[PET-OMat-S (machine-learned potential)] MoSi2C3 (Cmc21): atomic volume = 11.3 Å³ per atom
[LAK] LuPt2Al2 (P4/nmm), +2% uniaxial strain along [110]: density of states within about 0.2 eV of the Fermi energy = 0.442 states/eV per atom
[CAM-B3LYP] AlNaSe4Ti (#82): E_onset (α = 10 μm⁻¹) = 5.617 eV, R(589 nm) = 11.57 %, index of refraction at 589 nm = 2.031, extinction coefficient k at 589 nm = 0.000, index of refraction at 193 nm = 2.882, extinction coefficient k at 193 nm = 1.016
[rSCAN] CoMoTa (#156) (remark: doubtful: it includes the strain energy of another functional's geometry): formation enthalpy = 0.33 eV/atom